Simulation summary

When C4H4CoN2O6V2 (C2/c) is calculated with r2SCAN+rVV10, the elastic stiffness constant C44 is 23.8 GPa, the elastic stiffness constant C55 is 40.6 GPa, the elastic stiffness constant C66 is 26.4 GPa, the elastic stiffness constant C15 is 4.7 GPa, the elastic stiffness constant C25 is -0.5 GPa and the elastic stiffness constant C35 is -0.3 GPa. When monoclinic Y4Pt2In5 (No. 10) is calculated with r2SCAN, the real dielectric function ε1(633 nm) is -4.2 and the imaginary part of the dielectric function at 633 nm is 15. We ran r2SCAN+rVV10 on cubic Fr2NaHoCl6 (No. 225) and found that its electron band mass is 1.60 m0. We ran r2SCAN on BaMoO4 (P21/m) and found that its elastic stiffness constant C46 is 0.2 GPa.